Simulation summary

1. α-Al2O3, carbon on the aluminum site (CAl), charge 0, spin 1/2, about C3 symmetry, nucleus: Al with 6 O at 1.83 to 1.97 Å, 2.95 Å from the atom with the most spin, mean of 3 alike: r2SCAN on HSE06 geometries (remark: the isotropic part lacks core polarization) isotropic ²⁷Al hyperfine coupling a 6.18 MHz, axial ²⁷Al hyperfine coupling b (A∥ = a + 2b) 0.96 MHz
2. wurtzite AlN in P63mc, C on N's site next to interstitial H, charge +1, spin 1/2, about Cs symmetry, nucleus: Al with 3 N at 1.84 to 1.85 Å and 1 C at 2.22 Å, 2.22 Å from the atom with the most spin: r2SCAN on HSE06 geometries (remark: the isotropic part lacks core polarization) isotropic ²⁷Al hyperfine coupling a -27.5 MHz, axial ²⁷Al hyperfine coupling b (A∥ = a + 2b) 9.83 MHz